## SiH2(NEt2)2 adsorbed on chlorinated monoclinic HfO2(-111), with 2.3 terminal Cl and 6.9 bridging Cl per nm², molecular adsorption, coverage 0.57 nm⁻²
r²SCAN+rVV10 results
remark: not checked against measurements
adsorption energy, negative when adsorption is favourable: -0.68 eV

## aqueous species Zn(NH2OH)2(H2O)4²⁺, octahedral, singlet, ligand bound by 1 O on N and 1 amine N, protonated at O on N and amine N; ligand, in any protonation state: hydroxylamine
ωB97M-V/SMD//B3LYP-D4 with no outer waters results
remark: a structure keeps a stray imaginary mode
partial charge on Zn from IAO population analysis: 1.55 e
mean IAO group charge of a coordinated NH2OH unit: 0.08 e
mean IAO partial charge on the H₂O ligands: 0.07 e
charge of the most positive hydrogen atom in the intrinsic atomic orbital basis: 0.436 e

## reaction of adsorbed WOCl4 with adsorbed BH2 to form adsorbed WOCl3 and BH2Cl on W(110)
optB88-vdW//rev-vdW-DF2 results
remark: the same calculation in rev-vdW-DF2 missed its lab check; only an estimate, as no saddle converged; further bonds break past the saddle
ETS − EIS, with the reactants adsorbed separately as the initial state: 0.44 eV

## attack of HF(aq) that breaks the Si–N bond of Si(NH2)F2-N(SiH3)2 (a cluster representing silicon nitride), with 3 extra explicit water molecules and 1 M etchant, via an associative route
PBE0-D3(BJ)/SMD//B3LYP-D4 results
remark: this method missed its lab check
reactant-complex free energy at 25 °C, referenced to the free reactants: 24.5 kJ mol⁻¹
G(TS1) − ΣG(isolated reactants) at 25 °C (Si–F bond formation and 4 H transfers): 39.7 kJ mol⁻¹
G(first intermediate, adduct) − G(separated reactants) at 25 °C: -31.0 kJ mol⁻¹
free energy of the second transition state (formation of the Si–O bond) relative to the isolated reactants at 25 °C: -15.6 kJ mol⁻¹
G_rel of intermediate 2 (adduct, 25 °C, reference: reactants at infinite separation): -35.0 kJ mol⁻¹
Gibbs free energy change at 25 °C from the separated reactants to the third transition state (3 H transfers): -7.0 kJ mol⁻¹

## Al2SiO5 in non-crystalline form, reaction Si-O + H2O → Si-OH + H-O of one molecule with one Si-O bond, at a representative 1.66 Å Si–O bond, with the attacked Si coordinated by 4 O, and the leaving O by 1 Si and 2 Al at 106° and 116° to that bond
PBE0-D3(BJ) on r²SCAN+rVV10 geometries results
remark: a learned potential made the glass; the highest of 2 saddles; the attacked bond doesn't fully break; a higher saddle may lie on the way
calculated gamma-point energy gap of the simulation cell at the TS geometry: 6.50 eV

## single Y vacancy at the Y-terminated YSi(010) surface (CrB type), bulk-terminated, minimum-surface-energy termination
PBEsol + transition-state theory with r²SCAN vibrations results
remark: the same calculation in r2SCAN missed its lab check on pure metals' adatoms; this ideal face wouldn't be stable in equilibrium
log10 D_defect (cm²/s) at 300 °C, ⊥ [001]: -26.7
decimal logarithm of the thickness-weighted surface mass diffusivity δD in cm³/s at 100 °C, across [001], in the stoichiometric crystal: -58.2
decimal logarithm of the thickness-weighted surface mass diffusivity δD in cm³/s at 300 °C, across [001], in the stoichiometric crystal: -41.1
decimal logarithm of the thickness-weighted surface mass diffusivity δD in cm³/s at 400 °C, across [001], in the stoichiometric crystal: -36.4

## amorphous In2O3, O atom (bonded to 4 In; 3.14 Å from the defect) at an O vacancy (charge 0; the missing O was bonded to 4 In; nearest metals In at 2.0 Å, In at 2.0 Å, In at 2.4 Å, In at 2.7 Å and In at 4.0 Å)
HSE06 on r²SCAN geometries results
remark: such values missed their lab check; a learned potential made the glass; it may ionize in a larger cell
¹⁷O quadrupolar coupling constant C_Q: 0.94 MHz

## aluminum nitride AlN, substitutional Co on the Al site, charge-state-specific ground-state geometry
DD-r²SCAN results
remark: not checked against measurements
ΔV_rel (q = -1, EF = EV): 4.4 Å³
relaxation volume at charge -1, Fermi level at the bottom of the conduction band: -2.6 Å³
linear strain dependence of the formation energy under in-plane biaxial tension on (001), defect charge -1, Fermi level pinned at the valence band edge: -198 meV/%
∂E_form/∂ε for [100] uniaxial loading with free lateral relaxation, tensile strain positive, charge -1, Fermi energy at the VBM: -71 meV/%